First-principles data

a-(La2O3)0.488(HfO2)0.374(Sc2O3)0.138; r2SCAN+rVV10 (remark: a learned potential made the glass); density: 6.683 g/cm³; Young's modulus: 99.1 GPa; mean coordination of the cations: 6.44; mean bond length: 2.342 Å; formation energy: -3.74 eV/atom